Calculated properties

Compound & Symmetry & Theory & Computed smallest direct gap including spin–orbit coupling (SOC) [eV] \\
\hline
BaInSb & Cm, No. 8 & r²SCAN+rVV10 & 0.71 \\